DFT results

With PET-OMat-S (machine-learned potential), we obtain for PbCdSn2S4 (C2/m, #12) a bulk modulus of 33 GPa.

With r2SCAN, we obtain for ZrSi (Cmcm, #63) a formation energy of -0.56 eV per atom. In experiments on ZrSi (phase not stated), the formation enthalpy is -159 kJ/mol.

Calculations on YAu2Si2 (I4/mmm, #139) (lattice fixed to that of YCu2Si2) with HSE06 yield a density of states within about 0.2 eV of the Fermi level of 0.153 states/eV per atom.

Calculations on InBiSb2O6 (Pc, #7) with SevenNet-l3i5 (machine-learned potential) yield a shear modulus (Hill average) of 15.45 GPa, a Young's modulus (Hill average) of 36.92 GPa, a highest zone-centre vibration of the computed cell of 670.4 cm⁻¹, a Poisson's ratio (Hill average) of 0.195, a longitudinal speed of sound in a polycrystal of 2.665 km/s and a transverse speed of sound in a polycrystal of 1.641 km/s.

With r2SCAN, we obtain for FrLuS2 (P63/mmc) (remark: without LO-TO splitting) a highest zone-center phonon frequency of 286 cm⁻¹.

Calculations on Ti3Co2IrAl6 (Cmmm) with HSE06 yield a volume of 14.0 Å³ per atom.

With HSE06, we obtain for InGa2P2Sb (Cm, #8) a volume of 24.7 Å³ per atom.

With HSE06, we obtain for NaCu2VSe4 (P-42m, #111) a calculated band gap of 1.67 eV.

With PBEsol, we obtain for MnHfBr6 (R-3) a net magnetic moment of 0.00 μB per atom.

With r2SCAN, we obtain for W3Mo (P4/mmm, #123) a calculated band gap of 0.00 eV.

With WC, we obtain for MnRuNiAl (F-43m) (+1.5% uniaxial strain along [001]) a net magnetic moment of 0.99 μB per atom.

With rev-vdW-DF2, we obtain for MgCdS2 (P4/mmm, #123) (lattice fixed to that of MgCdSe2) (remark: doubtful: the gap is so narrow that the bands may be crossed or inverted) a calculated smallest direct gap of 0.843 eV.